Computed values

According to DFT-HSE06, TlCaF3 [R3m] has a calculated least direct gap of 5.77 eV.
At the DFT-HSE06 level, orthorhombic SrVO₃Cl [Pnma] shows a calculated least direct gap of 3.62 eV, a density of 3.95 g/cm³ and an energy above competing phases of 10 meV/atom.
According to DFT-HSE06, orthorhombic CaRh₂O₄ [Pnma] has a calculated least direct gap of 2.80 eV and a density of 6.87 g/cm³.
At the DFT-HSE06 level, rhombohedral LuBi(BO₃)₂ [R3̄] shows a calculated least direct gap of 5.41 eV and a calculated band gap with spin-orbit coupling of 4.36 eV.